## Pca2_1 Hf0.5Zr0.5O2 (001) slab in vacuum (2 cation layers), P along c, Hf and Zr ordered on alternate planes, F⁻ adsorption on the positive side and F-for-O substitution on the negative side, 1 of each per 26 Å²
r2SCAN on r2SCAN+rVV10 geometries results
remark: not checked against measurements; it may have no barrier to the lower form; rough, as the bare film leaves this phase; only metastable
energy change from the bare film (per pair of charges put on the faces, taking up HF and giving off H2O, negative if favorable): -1.483 eV

## Pca2_1 ZrO2 (011) slab in vacuum (8 cation layers), c-axis polarization, 1×2 surface periodicity, positive face gaining and negative face losing 1 O²⁻ per 76 Å²
r2SCAN+rVV10 results
remark: not checked against measurements; rough, as the bare film leaves this phase
energy change from the bare film (per pair of charges put on the faces, negative if favorable): 2.041 eV

## Pca2_1 HfO2 (001) slab in vacuum (8 cation layers), [001] polar axis, two-sided H2O adsorption, 2 per side per 26 Å² cell, sides defined by the as-cut polarization
r2SCAN+rVV10 results
remark: this method missed its lab check; the film left that phase as it relaxed, and what it became depends on the search; rough, as the bare film leaves this phase
energy change from the bare film (per H2O taken up, negative if favorable): -1.602 eV